Simulation summary

[DFT-r2SCAN] MgRh2ZnGa2 (P-3m1): resistivity from phonons at 300 K (in the basal plane) = 17.01 μΩ cm, resistivity from phonons at 300 K (along c) = 27.34 μΩ cm, electron-phonon coupling constant λ = 0.604, electrons' mean free path at 300 K = 5.540 nm
[DFT-r2SCAN] TiTaWAg (P4mm): resistivity from phonons at 300 K (in the basal plane) = 40.72 μΩ cm, resistivity from phonons at 300 K (along c) = 28.98 μΩ cm, electron-phonon coupling constant λ = 0.642, electrons' mean free path at 300 K = 2.981 nm
[DFT-PBEsol] tetragonal TiMo5Sb2 (P-4m2), with the lattice vectors of TiV5Sb2: resistivity from phonons at 300 K (in the basal plane) = 13.14 μΩ cm, resistivity from phonons at 300 K (along c) = 16.58 μΩ cm, electron-phonon coupling constant λ = 0.387, electrons' mean free path at 300 K = 7.453 nm
[DFT-r2SCAN] tetragonal VRuIr6 (P4/mmm): resistivity from phonons at 300 K (in the basal plane) = 13.65 μΩ cm, resistivity from phonons at 300 K (along c) = 14.24 μΩ cm, electron-phonon coupling constant λ = 0.471, electrons' mean free path at 300 K = 5.356 nm